Simulation summary

Q: What does DFT-r2SCAN give for VNiGa₂ (space group P4/mmm)?
A: The electrons per atom (filled shells, V 3d) is 4.1, the band centre from the Fermi level (filled shells, V 3d) is -1.92 eV, the electrons per atom (filled shells, Ni 3d) is 8.8, the band centre from the Fermi level (filled shells, Ni 3d) is -2.15 eV, the electrons per atom (filled shells, Ga 4s) is 1.1 and the band centre from the Fermi level (filled shells, Ga 4s) is -7.55 eV.